Task: estimate the G0W0@ωB97X-D3(BJ)//ωB97X-D3(BJ) result for gaseous HfCl3(hmds) (name: (bis(trimethylsilyl)amido)trichlorohafnium) (remark: not checked against measurements).
Answer: binding energy of occupied level 25, counted from the highest, with levels of like energy grouped 25.0 eV

Task: estimate the G0W0@ωB97X-D3(BJ)//ωB97X-D3(BJ) result for gaseous Co(vtms)(CO)(NO) (name: carbonyl(nitrosyl)(vinyltrimethylsilane)cobalt) (remark: not checked against measurements; spin-contaminated).
Answer: binding energy of occupied level 25, counted from the highest, with levels of like energy grouped 16.0 eV, binding energy of occupied level 26, counted from the highest, with levels of like energy grouped 16.3 eV, binding energy of occupied level 27, counted from the highest, with levels of like energy grouped 16.3 eV, binding energy of occupied level 28, counted from the highest, with levels of like energy grouped 16.4 eV, binding energy of occupied level 29, counted from the highest, with levels of like energy grouped 16.4 eV and binding energy of occupied level 30, counted from the highest, with levels of like energy grouped 17.0 eV

Q: What does G0W0@ωB97X-D3(BJ)//ωB97X-D3(BJ) give for gaseous W(CO)4(SMe2) (name: tetracarbonyl(dimethyl sulfide)tungsten) (remark: not checked against measurements)?
A: The binding energy of occupied level 25, counted from the highest, with levels of like energy grouped is 34.0 eV.

Task: estimate the G0W0@ωB97X-D3(BJ)//ωB97X-D3(BJ) result for gaseous CoCp(vtms) (name: (cyclopentadienyl)(vinyltrimethylsilane)cobalt) (remark: not checked against measurements).
Answer: binding energy of occupied level 25, counted from the highest, with levels of like energy grouped 13.6 eV, binding energy of occupied level 26, counted from the highest, with levels of like energy grouped 14.1 eV, binding energy of occupied level 27, counted from the highest, with levels of like energy grouped 14.5 eV, binding energy of occupied level 28, counted from the highest, with levels of like energy grouped 14.5 eV, binding energy of occupied level 29, counted from the highest, with levels of like energy grouped 15.0 eV and binding energy of occupied level 30, counted from the highest, with levels of like energy grouped 15.0 eV